Calculated properties

compound & space group & case & functional & remark & result \\
\hline
paramontroseite VO$_{2}$ & Pnma & Ca incorporated on the vanadium sublattice, 1 out of 8 & SOGGA & - & electronic density of states near the Fermi level (within about 0.4 eV) 0.398 states/eV per atom; spin polarisation of the electronic states near the Fermi level 66.82 %; cell spin magnetic moment 5 μ_B; highest spin magnetic moment among all atomic sites 1.323 μ_B \\
AuCu$_{2}$NiSn$_{2}$ (100) & C2/m & thickness t = 6.5 Å & vdW-DF2 & doubtful: it includes the strain energy of another functional's geometry & surface energy 0.4 J m-2 \\
HgZn$_{2}$Te$_{3}$ (010) & Imm2 & thickness t = 6.6 Å & HISS+SOC & - & calculated direct gap E$_{g}$,dir 2.253 eV \\
TaWCr2 & P4/mmm & Hf substituting for Ta, 12.5% Hf & r²SCAN+rVV10 & - & electronic density of states near the Fermi level (within about 0.4 eV) 0.642 states/eV per atom \\
La$_{2}$Pt$_{4}$SnSi$_{3}$ & C222 & Ge incorporated on the Si sublattice (5-fold site), 1 out of 9 & MS-PBEl & doubtful: it includes the strain energy of another functional's geometry & energy of substitution 0.1 eV \\
W$_{3}$Mo$_{3}$RuIr & R3 & Pt incorporated on the Ir sublattice, 1 out of 4 & HSE12 & - & electronic density of states near the Fermi level (within about 0.4 eV) 0.678 states/eV per atom \\
Al$_{8}$PNAs$_{2}$Bi$_{2}$Sb$_{2}$ & Pm & - & r²SCAN & doubtful: the cell and its end members may not have kept one structure & energy of mixing ΔE$_{mix}$ (reference states: Al$_{4}$PAsBiSb and Al$_{4}$NAsBiSb, both in space group Pm) 68.87 meV atom⁻¹ \\
HfB2 & P-3m1 & Mg substituting for Hf, 1 in 18 & PET-OMat-S (machine-learned potential) & - & energy of substitution 2.8 eV \\
ZnMoO$_{4}$ (001) & P2/c & thickness t = 7.3 Å & LDA & - & electron affinity 5.6 eV \\
KCuH$_{2}$ (110) & C2/m & thickness t = 12.5 Å & PBEsol+D3(BJ) & doubtful: it includes the strain energy of another functional's geometry & surface energy 0.7 J m-2 \\
Ti6In2N & P-3m1 & (10-10) surface, 15.3 Å film & LDA & doubtful: it includes the strain energy of another functional's geometry & surface energy 1.9 J m-2 \\
SrRh2SiGe & P4/nmm & (110) surface, 8.5 Å film & r²SCAN-L & - & E$_{vac}$ − E$_{F}$ 3.6 eV \\
HgTl (110) & Pm-3m & thickness t = 13.3 Å & vdW-DF & - & electronic density of states near the Fermi level (within about 0.2 eV) 0.515 states/eV per atom \\
Li2AgAsSe4 & I-42m & - & r²SCAN & - & volume per atom 24 Å^3/atom \\
CaNiSi$_{3}$ (100) & I4mm & thickness t = 4.0 Å & LDA & - & calculated bandgap 0.0 eV \\
CsRbCd$_{2}$Sb$_{2}$ & P4mm & - & MACE-MPA-0 (machine-learned potential) & - & G$_{Hill}$ 8.64 GPa; E$_{Hill}$ 22.20 GPa; elastic tensor component C$_{11}$ 33.26 GPa; elastic tensor component C$_{12}$ 10.35 GPa; elastic tensor component C$_{13}$ 11.52 GPa; elastic tensor component C$_{33}$ 23.20 GPa \\
ZrPd14Sn & P4/mmm & neutral Pd vacancy (site 4 of 5), 32-atom cell, from the pure elements & r²SCAN-L & doubtful: it includes the strain energy of another functional's geometry & energy of formation 0.9 eV \\
TiTa2NbMo4 & R-3m & (11-20) surface, 9.0 Å film & GGA-PBEsol & - & electronic density of states near the Fermi level (within about 0.2 eV) 0.971 states/eV per atom \\
Hf$_{6}$VAs$_{2}$ (10-10) & P-62m & thickness t = 6.4 Å & r²SCAN & - & surface energy 1.6 J m-2 \\
Mg$_{2}$Cd$_{3}$SSe$_{4}$ & Imm2 & Cl incorporated on the Se sublattice (next to 1 Cd and 3 Mg), 1 out of 12 & r²SCAN & - & length of lattice vector a 4.263 Å; length of lattice vector b 21.36 Å; c 6.037 Å; doped-site bond distance d$_{avg}$, averaged over the 4 nearest neighbours 2.769 Å; atomic volume change ΔΩ/Ω$_{0}$ 1.515 % \\
Pd$_{6}$InSb & P4/mmm & neutral In-on-Sb antisite defect, supercell of 32 atoms & HSE06 & - & electronic density of states near the Fermi level (within about 0.4 eV) 0.357 states/eV per atom \\
InSiS$_{3}$ & P-31m & - & r²SCAN+D3(BJ) & - & ΔE$_{f}$ -0.8 eV per atom \\
Ga$_{4}$PAs$_{2}$Sb & P-42m & - & r²SCAN+D3(BJ)-ATM & - & calculated largest spacing between adjacent energy levels near the Fermi level 0.521 eV; calculated highest occupied to lowest unoccupied eigenvalue gap 0.521 eV \\
Cs$_{4}$CrTe$_{4}$ & I-42m & - & BEEF-vdW & doubtful: it includes the strain energy of another functional's geometry & ΔE$_{f}$ -0.8 eV per atom \\
CoPt$_{5}$ (10-10) & P-62m & thickness t = 4.1 Å & WC & - & electronic density of states near the Fermi level (within about 0.2 eV) 1.863 states/eV per atom; spin polarisation of the electronic states near the Fermi level -27.20 %; highest spin magnetic moment among all atomic sites 2.067 μ_B \\
Au4Mg2SiGeS6Se2 & Cm & - & SG4 & doubtful: it relaxed to a cell whose proportions differ from the given one's by over 8% & energy of mixing ΔE$_{mix}$ (reference states: Au$_{2}$MgSiS$_{3}$Se and Au$_{2}$MgGeS$_{3}$Se, both in space group Cm) 0.582 meV atom⁻¹ \\
CaTi2O4 & Cmcm & Sr substituting for Ca, 1 in 6 & r²SCAN & - & electronic density of states near the Fermi level (within about 0.4 eV) 0.414 states/eV per atom \\
Hg3Zn2Se5 & Cm & Ag substituting for Hg (site 2 of 3), 1 in 9 & r²SCAN+D3(BJ)-ATM & - & energy of substitution 0.6 eV \\
stillwellite-type PbBPO$_{5}$ & - & neutral H interstitial defect, 24-atom simulation cell, with respect to the elemental phases & vdW-DF-cx & doubtful: it includes the strain energy of another functional's geometry & energy of formation 2.7 eV \\
Al$_{2}$PSb (110) & I-42d & thickness t = 6.2 Å & r²SCAN+D3(BJ) & - & electron affinity 5.0 eV \\
Sr$_{2}$Pd$_{2}$Ag (100) & P4/mbm & thickness t = 11.1 Å & HSE06 & - & E$_{vac}$ − E$_{F}$ 2.3 eV \\
Hf4ZrSTe9 & Cm & - & LDA & - & electronic density of states near the Fermi level (within about 0.4 eV) 0.275 states/eV per atom \\